Simulation summary

formula; symmetry; system; theory; remark; result; observed
orthorhombic ordered Ta0.5Nb0.5Mo4; #65; (001) biaxial strain, ε = +1%; DFT-PBEsol; doubtful; density of states within about 0.2 eV of the Fermi level 0.499 states/eV per atom; -
tetragonal ordered In0.75Ga0.25N; #121; (001) biaxial strain, ε = +2%; GFN1-xTB (tight binding); -; "energy relative to the unstrained cell 4.270 meV/atom; mean in-plane stress, positive in tension 2.118 GPa"; -
V4RhAu3; I4/mmm; -; HSE12; doubtful: a missing or small moment may come from starting with too little spin, or none; volume 14.5 Å³/atom; -
VWN2; P-62m; -; PET-OMAD-S (machine-learned potential); -; bulk modulus 347 GPa; -
tetragonal AgHg2InSe4; #121; -; MACE-MPA-0+D3(BJ) (machine-learned potential); -; formation energy -0.29 eV/atom; -
cubic CoMn7; #225; -; DFT-HSE06; doubtful; bulk modulus 47 GPa; -
orthorhombic PtRh2Cu; #65; -; PET-MAD-S 1.6 (machine-learned potential); -; volume 13.7 Å³/atom; -
orthorhombic Li2ScF5; #71; at 6 GPa; DFT-HSE06; -; volume 11.9 Å³/atom; -
monoclinic Sn2Ge2SSe3; #6; (001) biaxial strain, ε = +3%; DFT-HSE06; -; calculated band gap 1.48 eV; -
tetragonal MgZn2S3; #115; -; BEEF-vdW; -; volume 21.4 Å³/atom; -
rhombohedral Sc2In2AlN5; #160; at 8 GPa; DFT-r2SCAN; -; change in volume -3.460 %; -
rhombohedral Pb4SnS4Se; #166; (0001) biaxial strain, ε = -1%; DFT-r2SCAN; -; strain normal to the (0001) plane 1.026 %; -
MgMo2Au3; P4/mmm; on the lattice of MgMo2Rh3; r2SCAN+SOC; -; density of states within about 0.2 eV of the Fermi level 0.675 states/eV per atom; -
trigonal Na2ThSb2; #164; -; DFT-r2SCAN; -; volume 31.8 Å³/atom; -
KTlI2; R3m; +1.5% uniaxial strain along [11-20]; PET-OMat-S (machine-learned potential); -; "energy relative to the unstrained cell 0.347 meV/atom; uniaxial stress, positive in tension 0.158 GPa"; -
GaPGeS; P3m1; -; r2SCAN+D3(BJ); -; highest zone-centre vibration of the computed cell 382.4 cm⁻¹; -
orthorhombic Al4PAsSb2; #38; -; PET-OMAD-S (machine-learned potential); -; "lowest optical phonon at the zone centre (negative if imaginary) 51.99 cm⁻¹; mean lattice thermal conductivity at 300 K 27.67 W/(m K); mean lattice thermal conductivity at 300 K with a single isotope of each element 28.14 W/(m K)"; -
Au2CaSnSe2Te2; C2; -; DFT-PBEsol; doubtful: the cells may differ in a second way, such as a distortion that only some of them made, so their differences needn't come from the stated change; calculated smallest direct gap 1.121 eV; -
Zn2In3GaO8; R-3m; -; DFT-r2SCAN; -; electron effective mass 0.22 m_e; -
PdCu4Sb; F-43m; -; WC; -; volume 13.7 Å³/atom; -
tetragonal NbPd2Al3; #123; -; DFT-PBEsol; -; volume 14.8 Å³/atom; -
orthorhombic NbZr3; #25; at the lattice parameters of HfZr3; SOGGA; -; calculated band gap 0.00 eV; -
orthorhombic YNiIn2; #63; -; DFT-HSE06; -; calculated band gap 0.00 eV; -
orthorhombic TaNb2W2V; #65; -; PET-OMAD-S (machine-learned potential); -; "shear modulus (Hill average) 49.90 GPa; Young's modulus (Hill average) 138.0 GPa; Poisson's ratio (Hill average) 0.383; longitudinal speed of sound in a polycrystal 4.421 km/s; transverse speed of sound in a polycrystal 1.926 km/s; elastic Debye temperature 256.1 K"; -
tetragonal Ti2WNbC4; #99; -; r2SCAN+SOC; -; density of states within about 0.2 eV of the Fermi level 0.345 states/eV per atom; -
ZrCo2P2; P-3m1; at 3 GPa; mBEEF; -; volume 13.5 Å³/atom; -
trigonal ZrTaSnS6; #156; -; rev-vdW-DF2; -; density of states within about 0.2 eV of the Fermi level 0.283 states/eV per atom; -
trigonal CsKNaSb; #164; uniaxial ε_[11-20] = -4.5%, ε⊥ = 0; PET-OMat-S (machine-learned potential); -; "energy relative to the unstrained cell 7.432 meV/atom; uniaxial stress, positive in tension -1.298 GPa"; -
L12 ZrAl3; Pm-3m; -; DFT-HSE06; -; lowest optical phonon at the zone centre (negative if imaginary) 219.0 cm⁻¹; -
cubic CaZrF6; #225; -; DFT-r2SCAN; -; "lattice constant a 8.533 Å; density 2.622 g/cm³; mean distance to the nearest neighbour 2.044 Å; shortest distance from Ca to its first shell of neighbours 2.252 Å; longest distance from Ca to its first shell of neighbours 2.252 Å"; a = 8.468 Å (ordered ReO3 type, cubic, 298 K)
tetragonal CaPtGaAl2; #107; -; DFT (LDA); -; calculated band gap 0.00 eV; -
orthorhombic Au3Zn2Al; #65; at 2.5 GPa; DFT-PBEsol; without LO-TO splitting; highest zone-center phonon 265 cm-1; -